Crystal & Space group & Method & Remark & ΔH_f [eV atom⁻¹] & lab value \\
\hline
YCr4Si2 & P42/mnm & DFT (PBE) & - & -0.21 & - \\
tetragonal GaTlSeTe & P4/mbm & MACE-MPA-0 (machine-learned potential) & - & -0.49 & - \\
ScTl2P2As & P-6m2 & PBE+D3(BJ) & - & 0.02 & - \\
cubic TiYO3 & Pm-3m & TPSS & - & -3.07 & - \\
NiRh2Al5 & Pmm2 & DFT (PBEsol) & - & -0.58 & - \\
tetragonal ordered Mg0.2Cd0.8S & I-4m2 & PET-OMat-S (machine-learned potential) & - & -0.80 & - \\
hexagonal zirconium nitride & P-6m2 & DFT (PBE) & - & -1.37 & ZrN (Fm-3m): formation enthalpy -87 kcal/mol (298 K) \\
tetragonal BiLiK2Cl6 & P4/mmm & DFT (PBEsol) & - & -1.53 & - \\
rhombohedral PtCoFe2 & R3m & DFT (r2SCAN) & doubtful: it includes the strain energy of another functional's geometry & -0.06 & - \\
trigonal SnHfS3Se & P3m1 & DFT (LDA) & doubtful: it includes the strain energy of another functional's geometry & -1.00 & - \\
rhombohedral FeCo & R-3m & DFT (PBEsol) & - & 0.07 & - \\
hexagonal WTaN2 & P-6m2 & DFT (PBEsol) & - & -0.81 & - \\